First-principles data

Within evGW0@r²SCAN, Mg₂Zn₄S₅Te (space group P3, No. 143) is found to have a calculated E_g of 3.98 eV.

chlorine (Cl) (space group Pbca, No. 61) (at 2 GPa) was studied in HSE12s, where its calculated E_g equals 3.92 eV.

WTiCSi (space group R3m, No. 160) was studied in DFT (PBEsol), where its calculated E_g equals 0.00 eV.

molybdenum sesquisulfide (Mo₂S₃) (space group P2₁/m, No. 11) ((001) plane strained biaxially by +0.75%) was studied in DFT (PBEsol), where its calculated E_g equals 0.00 eV.